Calculated properties

According to r²SCAN+rVV10, Sn3As2Te2S4 [R-3m] has a shear modulus G of 26 GPa and an elastic modulus (E) of 66 GPa.
According to r2SCAN meta-GGA, MnFe14Co [#160] has a shear modulus G of 67 GPa and an elastic modulus (E) of 177 GPa.
At the r2SCAN meta-GGA level, Li2MgGeO4 [Pc] shows a shear modulus G of 46 GPa and an elastic modulus (E) of 117 GPa.
At the r2SCAN meta-GGA level, Bi7Zn16GaV8O48 [#1] shows a shear modulus G of 32 GPa and an elastic modulus (E) of 85 GPa.
According to r2SCAN meta-GGA, Nb8Rh23Al [P4/mmm] has a shear modulus G of 145 GPa and an elastic modulus (E) of 369 GPa.
At the r²SCAN+rVV10 level, Ti2Ga2Al [P4/m] shows a shear modulus G of 85 GPa and an elastic modulus (E) of 207 GPa.
According to r²SCAN+rVV10, Na4Ba3As4 [#71] has a shear modulus G of 25 GPa and an elastic modulus (E) of 60 GPa.
At the r2SCAN meta-GGA level, Hf3PbC2 [#194] shows a shear modulus G of 106 GPa and an elastic modulus (E) of 260 GPa.